First-principles data

crystal & space group & functional & states at the Fermi level [per eV per atom] \\
\hline
Y$_6$RuSe$_5$ & C2/m & r2SCAN & 0.45 \\
Ba$_5$As$_2$ & C2/c & r2SCAN+rVV10 & 0.50 \\
Pd$_5$Pt$_6$Bi & Immm & r2SCAN & 1.35 \\
Ti$_6$RuAl & C2/m & r2SCAN & 0.92 \\
YScRuO$_6$ & P$\bar{3}$1c & r2SCAN & 0.38 \\
LaZrCu$_2$ & P4/mmm & r2SCAN & 0.86 \\
V$_2$Ni$_2$Rh & C2/m & r2SCAN & 0.77 \\
Y$_5$IrIn$_2$ & Pnma & r2SCAN & 0.53 \\
Ba$_2$CuIn$_7$ & P$\bar{4}$m2 & r2SCAN & 0.31 \\
Sc$_2$CuGe$_2$ & P4/mbm & r2SCAN & 0.49 \\
V$_3$GeC & Cmcm & r2SCAN & 0.55 \\
La$_6$Ge$_2$Te$_3$Se & C2/m & r2SCAN+rVV10 & 0.37 \\
Y$_2$MgSb$_4$ & P$\bar{4}$m2 & r2SCAN+rVV10 & 0.25 \\
Ba$_2$Pd$_4$ZnAs$_3$ & P$\bar{4}$m2 & r2SCAN & 0.52 \\
LaFe$_2$AsN & Cmcm & r2SCAN & 0.31 \\
MoMnFe & R$\bar{3}$m & r2SCAN & 0.84 \\
Hf$_3$Fe$_8$In & R3m & r2SCAN & 0.63 \\
ZnZr$_8$N$_4$ & I4/m & r2SCAN & 0.59 \\
Ti3Ta4Nb4 & C2/m & r2SCAN & 1.45 \\
ScZr$_2$ & Cmcm & r2SCAN & 0.82 \\
Mg2Ni & Fddd & r2SCAN & 0.42 \\
Ca7Y & Fm-3m & r2SCAN & 0.68 \\
Sr2Pd3Sn4 & Fmmm & r2SCAN & 0.49 \\
HfNi$_4$Si$_2$ & P4$_2$/mnm & r2SCAN & 0.63 \\